DFT results

compound & symmetry & case & method & result \\
\hline
(111)-oriented Mg$_{2}$Sc$_{6}$O surface & Fm$\bar{3}$m & 20.8-Å-thick slab & DFT (r2SCAN) & specific surface energy 1.26 J/m² \\
(101)-oriented CaIr$_{2}$Zn$_{4}$ surface & I4/mmm & 8.2-Å-thick slab & hybrid DFT (HSE06) & calculated electronic band gap 0.00 eV \\
Cs2MgCl4 & I4/mmm & (100) surface, 5.1 Å film & N12-SX & calculated electronic band gap 5.49 eV \\
pentatantalum trisilicide & Fmmm & Cd-on-Si substitution ($\mathrm{Cd_{Si}}$) (10-fold site), 1 of 12 replaced & DFT (PBEsol) & DOS near E$_{F}$ (about ±0.4 eV) 0.326 states/eV per atom \\
(010)-oriented Rb$_{4}$Hg$_{2}$O surface & C2/m & 10.6-Å-thick slab & hybrid DFT (HSE06) & electron work function 1.94 eV \\
Cd$_{4}$SeTe$_{3}$ & Amm2 & - & DFT (PBEsol) & harmonic mean of the directional hole effective masses 0.136 m0; G$_{H}$ 14.43 GPa; polycrystalline Young's modulus (Hill) 39.00 GPa; ν (Hill average) 0.351; longitudinal wave velocity of the polycrystalline aggregate 3.298 km s⁻¹; polycrystalline shear wave velocity 1.578 km s⁻¹ \\
Hf$_{2}$TiNbSi$_{8}$ & Pm & Sc-on-Hf substitution ($\mathrm{Sc_{Hf}}$) (site 1 of 2), 1 of 4 replaced & DFT (r2SCAN) & a-axis lattice constant 7.203 angstrom; unit-cell edge length b 3.611 angstrom; lattice constant c 7.333 angstrom; average distance from the dopant site to its 10 nearest neighbors 2.776 angstrom; relative change in volume per atom 0.312 % \\
Ba$_{2}$V$_{3}$O$_{9}$ & P2$_{1}$ & - & PBEsol+DMFT & largest local d moment surviving at long times in the paramagnet 0.992 μ_B; largest instantaneous d-shell magnetic moment 1.577 μ_B \\